Calculated properties

With r²SCAN+rVV10, we obtain for Rb3NbTeS3 (space group Pnma) a computed Eg^dir of 2.42 eV.
Calculations on Ga₃S₆Sb (space group R3, no. 146) with HSE06 yield a computed Eg^dir of 2.57 eV and a computed band gap including spin-orbit coupling of 2.33 eV.
With r²SCAN+D4, we obtain for P15S2 (space group Pc) a computed Eg^dir of 0.68 eV.
With HSE06+D3, we obtain for AlTe (space group P-6m2, no. 187) a computed Eg^dir of 2.51 eV, a computed band gap including spin-orbit coupling of 1.13 eV, a volumetric mass density of 4.37 g/cm3 and an energy above the lowest-energy combination of other phases of 16 meV per atom.